Computed values

At the ωB97M-V/C-PCM//B3LYP-D4 level, the aqueous-phase hydrolysis of the Ge-Si linkage by water in the Ge(OH)₃-SiH₃ cluster representing SiGe (microsolvated by 3 additional waters, in pure water, direct adduct-free channel, not the lowest channel located) (remark: this method missed its lab check; ωB97M-V's barriers for Ge and SiGe are far above those from measured etch rates) shows a Gibbs free energy barrier at 25 °C (largest rise from the reactants or any preceding minimum) of 182.5 kJ mol⁻¹.
At the ωB97M-V/C-PCM//B3LYP-D4 level, the aqueous cleavage of the Si-O bond of SiF-O at a corner of the cage Si4O6, whose other corners bear H (a cluster model of SiO2) by acid hydrolysis with H3O⁺ (3 further explicit waters, etchant at 1 mol/L, an alternative to the lowest path found, associative path) (remark: this method missed its lab check; probably too high, as the hydronium must stay beside the bond) shows a Gibbs free energy barrier at 25 °C (largest rise from the reactants or any preceding minimum) of 76.7 kJ mol⁻¹.
At the ωB97M-V/SMD//B3LYP-D4 level, H₂O₂-mediated Zr–O bond scission in the ZrO₂ model cluster ZrF₃-OZr(OH)₃ in water without cleavage of the etchant's O–O bond (3 addl. explicit H2O, 1 M etchant, alt. path (not lowest found), ligand association at the metal first) (remark: this method missed its lab check; the metal has fewer neighbors than in many solids, so may react far more easily than its film; the metal may hold too few waters; ωB97M-V's barriers on metals are below measured ones; forms with a further bridge, which can be much lower, were left out) shows a Gibbs free energy barrier at 25 °C (largest rise from the reactants or any preceding minimum) of 51.5 kJ mol⁻¹.
According to ωB97M-V/SMD//B3LYP-D4, Si–Cl bond cleavage by F⁻ in Si(SiH₃)₃–Cl (a cluster model of halogen-etched silicon) in aqueous solution (explicit solvation by 6 further H2O, 1 mol dm⁻³ etchant, by an associative mechanism) (remark: this method missed its lab check; rough, as its top isn't a saddle) has a Gibbs free energy barrier at 25 °C (largest rise from the reactants or any preceding minimum) of 52.1 kJ mol⁻¹, a log10 of the Eyring rate constant per bond (s⁻¹) at 25 °C and 1 M etchant of 3.7 and an Eyring log(k2/M⁻¹ s⁻¹) per bond at 25 °C and infinite dilution of 8.5.
According to r2SCAN-D4/SMD//B3LYP-D4, the H₂O₂-induced oxidation in water of the Ge–Si linkage in a GeH(SiH₃)₂–SiH₃ cluster representing SiGe (single-step oxidation in 1 M etchant, 3 extra water molecules treated explicitly) (remark: this method missed its lab check; ωB97M-V's barriers for Ge and SiGe are far above those from measured etch rates) has a Gibbs free energy barrier at 25 °C (largest rise from the reactants or any preceding minimum) of 88.2 kJ mol⁻¹ and a log10 of the Eyring rate constant per bond (s⁻¹) at 25 °C and 1 M etchant of -2.7.
According to ωB97M-V/C-PCM//B3LYP-D4, the reaction of NH₂OH, via its O atom, with the WO₃ cluster model WO₂(OH)-OWO₂OH that breaks the W–O bond in aqueous solution (3 addl. explicit H2O, 1 M etchant, alt. path (not lowest found), ligand association at the metal first) (remark: this method missed its lab check; the metal has fewer neighbors than in many solids, so may react far more easily than its film; the metal may hold too few waters; ωB97M-V's barriers on metals are below measured ones; forms with a further bridge, which can be much lower, were left out) has a Gibbs free energy barrier at 25 °C (largest rise from the reactants or any preceding minimum) of 113.3 kJ mol⁻¹.
According to LC-ωPBE-D3(BJ)/SMD//B3LYP-D4, the aqueous cleavage of the Ti-N bond of Ti(OH)3-NH2 (a cluster model of the oxidised surface of a nitride of Ti) by F⁻ (3 further explicit waters, etchant at 1 mol/L, a path on which the metal first binds the new group) (remark: this method missed its lab check; the metal has fewer neighbors than in many solids, so may react far more easily than its film; the metal may hold too few waters; ωB97M-V's barriers on metals are below measured ones) has a Gibbs free energy barrier at 25 °C (largest rise from the reactants or any preceding minimum) of 25.0 kJ mol⁻¹ and a log10 of the Eyring rate constant per bond (s⁻¹) at 25 °C and 1 M etchant of 8.4.
According to PBE0-D3(BJ)/SMD//B3LYP-D4, Si–N bond rupture upon HCl attack on the silicon nitride model compound Si(NHSiH₃)₃-NH₂ in aqueous media (associative mechanism, 3 additional explicit waters, preformed etchant complex at 1 mol/L) (remark: this method missed its lab check; ωB97M-V's Si-N barriers are far below those from measured etch rates) has a Gibbs free energy barrier at 25 °C (largest rise from the reactants or any preceding minimum) of 64.8 kJ mol⁻¹ and a decadic logarithm of the Eyring–Polanyi rate per bond in s⁻¹ at 25 °C with the pre-formed etchant complex at 1 mol dm⁻³ of 1.4.